Computed values

We ran harmonic transition-state theory on optB88-vdW//rev-vdW-DF2 on the reaction N2H4* → 2 NH2* on Mo(110) precovered with 7.1 CO per nm² (1.12 nm² cell) (remark: the same calculation in rev-vdW-DF2 missed its lab check on clean surfaces' barriers) and found that its log10 of the forward rate constant in s⁻¹ at 200 °C is 8.6, its log10 of the forward rate constant in s⁻¹ at 300 °C is 9.4, its log10 of the forward rate constant in s⁻¹ at 400 °C is 10.1 and its log₁₀(k_−1/s⁻¹), reverse step, per site with θ = 1 for each reacting adsorbate, T = 300 °C is -11.7. When the reaction Mo(N(CH3)2)4* + H* → Mo(N(CH3)2)3* + HN(CH3)2* on Si-terminated Mo5Si3(110) is calculated with harmonic transition-state theory on optB88-vdW//rev-vdW-DF2 (remark: the same calculation in rev-vdW-DF2 missed its lab check on barriers; a lower path, on which other bonds change too, may exist; a much lower path may exist), the log10 of the forward rate constant in site⁻¹ s⁻¹ at 200 °C and unit coverages is -12.4, the log10 of the forward rate constant in site⁻¹ s⁻¹ at 300 °C and unit coverages is -8.4, the log10 of the forward rate constant in site⁻¹ s⁻¹ at 400 °C and unit coverages is -5.6 and the log₁₀(k_−1/s⁻¹), reverse step, per site with θ = 1 for each reacting adsorbate, T = 300 °C is -12.8. When the reaction MoOI* → MoI* + O* on Mo/Si-terminated tetragonal MoSi2(110) is calculated with harmonic transition-state theory on optB88-vdW//rev-vdW-DF2 (remark: the same calculation in rev-vdW-DF2 missed its lab check on barriers; the saddle has no imaginary mode on a rigid slab), the log10 of the forward rate constant in s⁻¹ at 200 °C is 1.3, the log10 of the forward rate constant in s⁻¹ at 300 °C is 3.2, the log10 of the forward rate constant in s⁻¹ at 400 °C is 4.6 and the log₁₀(k_−1/s⁻¹), reverse step, per site with θ = 1 for each reacting adsorbate, T = 300 °C is 9.7. We ran harmonic transition-state theory on r2SCAN+rVV10//rev-vdW-DF2 on the step TiF4* + SiI3* → TiF3* + SiFI3* on the Si/Ti-terminated (131) facet of C54-TiSi2 (axes a < b < c) (remark: the same calculation in rev-vdW-DF2 missed its lab check on barriers; only an estimate, as no saddle converged) and found that its log10 of the forward rate constant in site⁻¹ s⁻¹ at 200 °C and unit coverages is -4.8, its log10 of the forward rate constant in site⁻¹ s⁻¹ at 300 °C and unit coverages is -1.8 and its log10 of the forward rate constant in site⁻¹ s⁻¹ at 400 °C and unit coverages is 0.3. When the surface reaction OCFO_ads → CFO_ads + O_ads on single-crystal Ir(100) is calculated with harmonic transition-state theory on optB88-vdW//rev-vdW-DF2 (remark: the same calculation in rev-vdW-DF2 missed its lab check on barriers), the log10 of the forward rate constant in s⁻¹ at 200 °C is 5.1, the log10 of the forward rate constant in s⁻¹ at 300 °C is 6.3, the log10 of the forward rate constant in s⁻¹ at 400 °C is 7.2 and the log₁₀(k_−1/s⁻¹), reverse step, per site with θ = 1 for each reacting adsorbate, T = 300 °C is 6.2. We ran harmonic transition-state theory on r2SCAN+rVV10//rev-vdW-DF2 on the surface step CH2CHCH* + O* → CH2CHC* + OH* on the (111) face of platinum (remark: the same calculation in rev-vdW-DF2 missed its lab check on barriers) and found that its log10 of the forward rate constant in site⁻¹ s⁻¹ at 200 °C and unit coverages is -0.6, its log10 of the forward rate constant in site⁻¹ s⁻¹ at 300 °C and unit coverages is 1.9, its log10 of the forward rate constant in site⁻¹ s⁻¹ at 400 °C and unit coverages is 3.6 and its log₁₀(k_−1/s⁻¹), reverse step, per site with θ = 1 for each reacting adsorbate, T = 300 °C is 0.5. We ran harmonic transition-state theory on optB88-vdW//rev-vdW-DF2 on the reaction Rh(acac)(cod)* → Rh(CH3C(O)CHC(CH2)O)(cod)* + H* on Rh(111) precovered with 5.7 CO per nm² (1.57 nm² cell, acac: acetylacetonate, cod: 1,5-cyclooctadiene) (remark: the same calculation in rev-vdW-DF2 missed its lab check on clean surfaces' barriers; may be too fast, as any rise to the separated fragments isn't counted) and found that its log10 of the forward rate constant in s⁻¹ at 200 °C is 8.0, its log10 of the forward rate constant in s⁻¹ at 300 °C is 8.9 and its log10 of the forward rate constant in s⁻¹ at 400 °C is 9.5. When bond scission in Ta(CH3O)4(NH2)* to give Ta(CH3O)3(NH2)* and CH3O* on the N-terminated ε-TaN(10-11) slab is calculated with harmonic transition-state theory on optB88-vdW//rev-vdW-DF2 (remark: the same calculation in rev-vdW-DF2 missed its lab check on barriers; a bond is so stretched that an adsorbate may be little more than its pieces), the log10 of the forward rate constant in s⁻¹ at 200 °C is 12.3, the log10 of the forward rate constant in s⁻¹ at 300 °C is 12.3 and the log10 of the forward rate constant in s⁻¹ at 400 °C is 12.4. We ran harmonic transition-state theory on optB88-vdW//rev-vdW-DF2 on the reaction SiCl3F* → SiCl3* + F* on Co/Si-terminated CoSi2(110) (remark: the same calculation in rev-vdW-DF2 missed its lab check on barriers; the path may rise further; only an estimate, as no saddle converged) and found that its log10 of the forward rate constant in s⁻¹ at 200 °C is 4.3, its log10 of the forward rate constant in s⁻¹ at 300 °C is 5.7, its log10 of the forward rate constant in s⁻¹ at 400 °C is 6.6, its log₁₀(k_−1/s⁻¹), reverse step, per site with θ = 1 for each reacting adsorbate, T = 300 °C is 0.9 and its log10 of the reactive sticking coefficient at 300 °C is -6.3. When CH3C(CH)N* → CH2C(CH)N* + H*, Al/Cu-terminated θ-CuAl2(101) is calculated with harmonic transition-state theory on RPBE//rev-vdW-DF2 (remark: the surface itself rearranges), the log10 of the forward rate constant in s⁻¹ at 200 °C is -0.6, the log10 of the forward rate constant in s⁻¹ at 300 °C is 1.6, the log10 of the forward rate constant in s⁻¹ at 400 °C is 3.3 and the log₁₀(k_−1/s⁻¹), reverse step, per site with θ = 1 for each reacting adsorbate, T = 300 °C is 6.2. When the reaction SiH3CH3* → SiH2CH3* + H* on Si-terminated IrSi(011) (axes b < a < c) precovered with 4.4 PF3 per nm² (lateral cell area: 1.57 nm²) is calculated with harmonic transition-state theory on optB88-vdW//rev-vdW-DF2 (remark: the same calculation in rev-vdW-DF2 missed its lab check on clean surfaces' barriers), the log10 of the forward rate constant in s⁻¹ at 200 °C is 7.7, the log10 of the forward rate constant in s⁻¹ at 300 °C is 8.2, the log10 of the forward rate constant in s⁻¹ at 400 °C is 8.5 and the log₁₀(k_−1/s⁻¹), reverse step, per site with θ = 1 for each reacting adsorbate, T = 300 °C is 7.1. When the reaction Ni(CH2CHCH2)(Cp)* → Ni(Cp)* + CH2CHCH2* on Si-terminated NiSi2(111) precovered with 7.8 Cl per nm² (lateral cell area: 1.15 nm²) is calculated with harmonic transition-state theory on rev-vdW-DF2 (remark: this method missed its lab check on clean surfaces' barriers; the surface itself rearranges; the layer rearranges into a higher form than its reference, and a lower one may exist; may be too fast, as any rise to the separated fragments isn't counted), the log10 of the forward rate constant in s⁻¹ at 200 °C is -7.0, the log10 of the forward rate constant in s⁻¹ at 300 °C is -3.6, the log10 of the forward rate constant in s⁻¹ at 400 °C is -1.2 and the log10 of the probability of reaction per impinging gas molecule at 300 °C, provided the layer does not block it is -15.2. We ran harmonic transition-state theory on optB88-vdW//rev-vdW-DF2 on the reaction HCHO* → HCO* + H* on Ru(0001) precovered with 1.9 (Cp) per nm² (1.59 nm² cell) (remark: the same calculation in rev-vdW-DF2 missed its lab check on clean surfaces' barriers; may be too fast, as any rise to the separated fragments isn't counted; a reactant or product has no intact minimum) and found that its log10 of the forward rate constant in s⁻¹ at 200 °C is 12.0, its log10 of the forward rate constant in s⁻¹ at 300 °C is 12.2 and its log10 of the forward rate constant in s⁻¹ at 400 °C is 12.3. We ran harmonic transition-state theory on RPBE//rev-vdW-DF2 on the reaction Sc(Me-amd)Cp2* → Sc(cyclo[CCHCHCHCH])(Me-amd)(Cp)* + H* on Al/Sc-terminated Al3Sc(111) precovered with 6.9 CH3 per nm² (2.03 nm² cell, Me-amd: N,N'-dimethylacetamidinate) (remark: may be too fast, as any rise to the separated fragments isn't counted; the reactant is unbound in this method, so this means little) and found that its log10 of the forward rate constant in s⁻¹ at 200 °C is -16.5, its log10 of the forward rate constant in s⁻¹ at 300 °C is -11.4 and its log10 of the forward rate constant in s⁻¹ at 400 °C is -7.8. When the reaction CH2C(C)CH2* → CH2C(C)CH* + H* on Al/Cu-terminated η2-CuAl(001) (axes b < c < a) is calculated with harmonic transition-state theory on rev-vdW-DF2 (remark: this method missed its lab check on barriers), the log10 of the forward rate constant in s⁻¹ at 200 °C is -5.4, the log10 of the forward rate constant in s⁻¹ at 300 °C is -2.1, the log10 of the forward rate constant in s⁻¹ at 400 °C is 0.2 and the log₁₀(k_−1/s⁻¹), reverse step, per site with θ = 1 for each reacting adsorbate, T = 300 °C is 6.9. We ran harmonic transition-state theory on rev-vdW-DF2 on the reaction Rh(CH2CHCH)* → Rh* + CH2CHCH* on Al/Rh-terminated RhAl(110) precovered with 11.9 Al per nm² (1.01 nm² cell) (remark: this method missed its lab check on clean surfaces' barriers; the saddle has no imaginary mode on a rigid slab; the surface itself rearranges) and found that its log10 of the forward rate constant in s⁻¹ at 200 °C is 7.9, its log10 of the forward rate constant in s⁻¹ at 300 °C is 8.8, its log10 of the forward rate constant in s⁻¹ at 400 °C is 9.5 and its log₁₀(k_−1/s⁻¹), reverse step, per site with θ = 1 for each reacting adsorbate, T = 300 °C is 4.4.